| crystal | space group | theory | energy offset between the first and second valence bands [eV] |
|---|---|---|---|
| S3SeSi2 | Cm | r2SCAN+rVV10 | 0.75 |
| Ge4SeTe3 | P2/c | r2SCAN+rVV10 | 0.56 |
| Ga10GeO20Sr3 | C2/m | DFT-r2SCAN | 0.06 |
| GeMg2Se4 | I-42m | r2SCAN+rVV10 | 0.21 |
| Ga2Te5 | I4/m | r2SCAN+rVV10 | 0.26 |
| Y2Si2O7 | P21/m | DFT-r2SCAN | 0.04 |
| AgSTeY | P21 | r2SCAN+rVV10 | 0.48 |
| GeMg2N4Si | Pmn21 | DFT-r2SCAN | 0.15 |
| As3LaZn3 | R-3 | DFT-r2SCAN | 0.00 |
| BrCl2Nd | P21/m | r2SCAN+rVV10 | 0.10 |
| NiPt2Rb2S4 | Fmmm | r2SCAN+rVV10 | 0.30 |
| GeMg3P4Rb2 | C222 | r2SCAN+rVV10 | 0.14 |
| Al2Ba2F11K | I4/mmm | DFT-r2SCAN | 0.00 |
| AcO4ScSr | I4mm | DFT-r2SCAN | 0.00 |
| HgK2SiTe4 | I-42m | r2SCAN+rVV10 | 0.00 |
| Ba2O8Zr3 | C2/m | DFT-r2SCAN | 0.00 |